WC predicts that rubidium at the potassium position (site 1 of 2) in hexagonal KSe (dipotassium diselenide) (P-62m) (1-in-18 replacement) (remark: doubtful: it includes the strain energy of another functional's geometry) has a substitution energy of 0.01 eV.

r2SCAN predicts that the point defect Li_Zn (next to 4 Ta and 8 Zn) in CuTaZn2 (P4mm) (substitution level 1/16) has a substitution energy of 0.46 eV.

PBEsol gives the point defect Zn_Ga (4-fold site) in AgAu4Ga3Sr2 (C222) (substitution level 1/9) a substitution energy of 0.27 eV.

optB86b-vdW predicts that Sb substituting for W in WMo3Se8 (P-6m2) (1 in 4) (remark: doubtful: it includes the strain energy of another functional's geometry) has a substitution energy of 4.62 eV.

PBEsol gives the point defect Cl_F in BaF6Rh (R-3m) (substitution level 1/18) a substitution energy of 1.90 eV.

PET-OMat-S (machine-learned potential) gives the point defect Cu_Ti in S2Ti (P-3m1) (substitution level 1/9) (remark: doubtful: it includes the strain energy of another functional's geometry) a substitution energy of 5.17 eV.

r2SCAN predicts that the point defect As_S (site 2 of 4) in Ag2S4SiZn (Pc) (substitution level 1/16) has a substitution energy of 2.02 eV.

MACE-MPA-0 (machine-learned potential) predicts that B substituting for Ga (5-fold site) in Ga2GeO5 (Pnnm) (1 in 8) has a substitution energy of 0.56 eV.

BLYP predicts that the point defect Mg_Sc in HfSbSc (P4/nmm) (substitution level 1/8) (remark: doubtful: it includes the strain energy of another functional's geometry) has a substitution energy of 0.68 eV.

WC gives As substituting for S in Ag2In2STe3 (C2) (1 in 4) (remark: doubtful: it includes the strain energy of another functional's geometry) a substitution energy of 1.37 eV.

HSE06 gives the point defect Pb_Al (site 5 of 5) in Ag3Al5 (P4mm) (substitution level 1/20) a substitution energy of 1.28 eV.

PBEsol gives the point defect Sb_Sn in ordered Si0.5Ge0.375Sn0.125 (C2) (substitution level 1/6) (remark: doubtful) a substitution energy of 0.34 eV.

LDA predicts that S substituting for As (site 1 of 2) in Al3PAsSb (P3m1) (1 in 8) (remark: doubtful: it includes the strain energy of another functional's geometry) has a substitution energy of -0.16 eV.

PET-OMat-S (machine-learned potential) predicts that Br substituting for Te in CdHg2Se2Te (Cm) (1 in 6) has a substitution energy of -0.74 eV.

OFR2 predicts that the point defect Ni_Pt in BaCuPt (P-6m2) (substitution level 1/8) (remark: doubtful: it includes the strain energy of another functional's geometry) has a substitution energy of 1.65 eV.

PBEsol gives the point defect Pt_Pd in Cu9Pd2Rh (P4/mmm) (substitution level 1/8) a substitution energy of -0.16 eV.

MACE-MPA-0 (machine-learned potential) predicts that the point defect Pt_Rh (site 1 of 2) in Al2CoCrRh2Ti2 (P-4m2) (substitution level 1/8) has a substitution energy of -0.13 eV.

PBEsol gives the point defect Sc_Nb in Cu2NbZr3 (P4/mmm) (substitution level 1/4) a substitution energy of 0.02 eV.

HSE06+D3(BJ) gives the point defect As_Te in STeW (P-6m2) (substitution level 1/8) a substitution energy of 0.41 eV.

HSE06 gives Se substituting for S in CaSO4 (P6422) (1 in 6) a substitution energy of 3.63 eV.

r2SCAN gives the point defect Zr_Ta in Fe4TaZn (F-43m) (substitution level 1/4) a substitution energy of -0.28 eV.

PBEsol gives the point defect Ga_Sn (site 1 of 5) in Ge2Si5Sn5 (P1) (substitution level 1/10) a substitution energy of -0.18 eV.

PET-OMat-S (machine-learned potential) gives the point defect Mn_V in Fe3Ta2V (R-3m) (substitution level 1/4) a substitution energy of 0.13 eV.

SCAN+rVV10 gives the point defect Re_Ag in Ag (substitution level 1/27) (remark: doubtful: it includes the strain energy of another functional's geometry) a substitution energy of 3.66 eV.

r²SCAN+D3(BJ) gives the point defect Ca_In (3-fold site) in In3Se4 (R-3m) (substitution level 1/12) (remark: doubtful) a substitution energy of -2.72 eV.

AM05 gives Ru substituting for Sn in CaSnO3 (R-3) (1 in 8) (remark: doubtful: it includes the strain energy of another functional's geometry) a substitution energy of 3.21 eV.

SevenNet-l3i5 (machine-learned potential) gives the point defect Fe_Sn in a sheet of SeSnTe (substitution level 1/8) (remark: doubtful: it includes the strain energy of another functional's geometry) a substitution energy of 0.42 eV.

PET-OMAD-S (machine-learned potential) gives the point defect B_Te (3-fold site) in Mo3Te4 (R-3) (substitution level 1/16) a substitution energy of 3.08 eV.

HSE06 predicts that the point defect Hg_Ga (site 1 of 2) in Cs3GaP2 (P2_1/c) (substitution level 1/8) (remark: doubtful: it includes the strain energy of another functional's geometry) has a substitution energy of 1.69 eV.

HSE06 predicts that the point defect Nb_Mo (next to 2 Mo and 6 Ta) in Mo3Ta5 (Pmm2) (substitution level 1/12) has a substitution energy of 0.44 eV.

r2SCAN gives the point defect Cu_Mg in Ag2MgSe4Te (Imma) (substitution level 1/4) a substitution energy of 2.91 eV.

r2SCAN predicts that the point defect Mo_V in NiO4V (Imma) (substitution level 1/6) has a substitution energy of 0.68 eV.